DFT results

compound	case	theory	remark	core-level S 2p3/2 binding energy (from the Fermi level, calibrated to one measured line) [eV]
(111) surface of TiN with a full oxygen overlayer where the next nitrogen layer would lie and hydrogen on every third oxygen atom	S atom (in CH3O3S, which has no bond to the surface; bonded to 3 O and C; accepting an H bond from O) of reacted MeSO3H (split into CH3O3S (with no bond to the surface) and H (on O)), surface coverage 1.08 nm⁻²	r²SCAN ΔSCF on r²SCAN+rVV10 geometries	its lab check passed, but had no case like this; an idealized termination; other products may be lower; the hole is probably overscreened in this small cell	168.54